First-principles data

wurtzite aluminum nitride in #186, substitutional zinc on the aluminum site complexed with a nitrogen-site vacancy, charge +1, spin 1/2, about Cs symmetry, nucleus: Al with 4 N at 1.84 to 1.90 Å, 3.14 Å from the atom with the most spin
functional: PBEsol on HSE06 geometries
remark: the isotropic part lacks core polarization
isotropic component of the aluminum-27 hyperfine interaction: 9.54 MHz
b(²⁷Al) = (A∥ − A_iso)/2: 0.43 MHz

corundum (alumina), substitutional zirconium on the aluminum site complexed with substitutional zirconium on the aluminum site, charge +1, spin 1/2, about D3 symmetry, nucleus: Al with 6 O at 1.83 to 2.01 Å, 3.51 Å from the atom with the most spin, mean of 6 alike
functional: PBEsol on HSE06 geometries
remark: the isotropic part lacks core polarization
isotropic component of the aluminum-27 hyperfine interaction: 2.56 MHz
b(²⁷Al) = (A∥ − A_iso)/2: 0.40 MHz